According to r²SCAN, a pair of substitutional magnesium (replacing copper) and interstitial oxygen atoms in cubic copper (Cu) (space group Fm$\bar{3}$m, cubic) (supercell of 108 sites, pair distance 1.90 Å, 4 shared host neighbours, O with 5 neighbouring Cu) has a minimum O-Cu distance of 1.98 Å.